With PBEsol ΔSCF on r2SCAN+rVV10 geometries, we obtain for a surface Ru atom (bonded to O and 9 Ru, and to N of the adsorbate; 1.1 Å below the adsorbate-free surface's top heavy atom; one of 2 alike) beside reacted NF3 (split into FN (on Ru) and 2 × F (on Ru)) on (2×2)-O_hcp/Ru(0001) at θ_O = 0.25 (θ = 0.99 nm⁻²) (remark: its lab check passed, but had no case like this; other products may be lower) an E_B(Ru 3d5/2) (E_F = 0, calibrated to one experimental line) of 280.26 eV and a binding energy offset of the ruthenium 3d5/2 photoemission peak from the substrate's own peak of 0.27 eV.

Calculations on a surface Ru atom (bonded to 6 Al and 4 Ru, and to Ga of the adsorbate; level with the adsorbate-free surface's top heavy atom) beside reacted GaCl3 (split into ClGa (on Ru) and 2 × Cl (on Al and Ru)) on clean (110) surface of RuAl (θ = 1.00 nm⁻²) with PBEsol ΔSCF on r2SCAN+rVV10 geometries (remark: its lab check passed, but had no case like this; its calibration, in a metal, may not carry over; other products may be lower) yield an E_B(Ru 3d5/2) (E_F = 0, calibrated to one experimental line) of 278.68 eV.